DFT results

## gallium nitride, point defect N_Ga, charge +2, Cs symmetry, local vibrational mode: the 2nd highest of 7
DFT-r2SCAN results
isotope shift of the harmonic wavenumber (¹⁵N in place of ¹⁴N at the defect's N): -20.2 cm-1
isotope shift of the harmonic wavenumber (¹⁵N in place of ¹⁴N at an N 1.30 Å from the defect's N): -5.9 cm-1

## nitrogen incorporated in place of oxygen in an amorphous oxide of In, Ga and Zn in the atomic ratio 2:3:1
DFT-HSE06 results
remark: a learned potential made the glass; not checked against measurements, and a related check on crystals missed; a single hole may be bound too weakly
standard deviation over sites of the transition level (+1/0): 0.50 eV
standard deviation over sites of the transition level (0/-1): 0.23 eV
standard deviation over sites of the transition level above valence band (+1/0): 0.45 eV
standard deviation over sites of the transition level above valence band (0/-1): 0.29 eV

## monoclinic HfO2 (P21/c), interstitial Au, charge 0, spin 1/2, about C1 symmetry, nucleus: O with 4 Hf at 2.06 to 2.46 Å and 1 Au at 2.35 Å, 2.35 Å from the atom with the most spin
DD-PBE0 on HSE06 geometries results
remark: this charge is never the stable one
isotropic ¹⁷O hyperfine coupling a: -62.1 MHz
axial ¹⁷O hyperfine coupling b (A∥ = a + 2b): -12.3 MHz
quadrupole coupling eQVzz/h of ¹⁷O: -1.35 MHz
net spin on the atom (in its Voronoi cell): 0.084 electrons

## amorphous InGaZnO4 (cooled at 270 K/ps), Zn atom (neighbours O at 1.85, 1.93, 2.06 and 2.16 Å; nearest metal In at 2.98 Å; 2.73 Å from the defect) at interstitial H (charge +1; as a hydroxyl; nearest metals Zn at 2.6 Å, Zn at 2.6 Å, Zn at 2.7 Å, In at 2.9 Å and Ga at 3.1 Å)
HSE06 ΔSCF on r2SCAN geometries results
remark: not checked against measurements; a learned potential made the glass; without the cell's charged background, about 0.2 eV higher per unit of positive charge
core-level Zn 2p binding-energy shift (relative to its element's mean in the defect-free film): 0.24 eV

## HF-mediated Ge–F bond scission of [GeF4-F]⁻ by water in aqueous medium, 3 further explicit waters, etchant at 1 mol/L, associative path
ωB97M-V/C-PCM//B3LYP-D4 results
remark: this method missed its lab check
Gibbs energy barrier at 25 °C (largest rise from the reactants or any minimum reached first): 60.4 kJ/mol
log10 of the Eyring rate per bond in s⁻¹ (25 °C, 1 mol/L of etchant): 2.2

## TiO2 crystallized in the anatase phase, (001) film strained 50% of the way to the lattice of CaRuO3, space group I41/amd
r2SCAN+rVV10 results
remark: not checked against measurements
strain energy relative to the stress-free cell: 2.0 meV per formula unit
mean in-plane stress (positive if tensile): 1.7 GPa
imposed biaxial strain (positive if tensile): 0.55 %

## Al0.67Sc0.33N constrained to the flat-layered hexagonal structure and containing 6.25% Ca on a cation basis plus compensating V_N on 2.08% of the N sublattice, stress-free, one quasi-random Al29Sc16Ca3N47 cell
r2SCAN+rVV10 results
remark: the same calculation in HSE06 missed its lab check
theoretical band gap (counting any defect levels): 1.25 eV

## aqueous cleavage of the Si-N bond of SiH-NH at a corner of the cage Si4(NH)6, whose other corners bear H (a cluster model of silicon nitride) by water, 3 further explicit waters, in pure water, associative path
r2SCAN-D4/SMD//B3LYP-D4 results
remark: this method missed its lab check; the change with temperature is unreliable; ωB97M-V's Si-N barriers are far below those from measured etch rates
log10 of the Eyring rate per bond in s⁻¹ (80 °C, in pure water): 1.1
log10 of the Eyring rate per bond in s⁻¹ (160 °C, in pure water): 1.8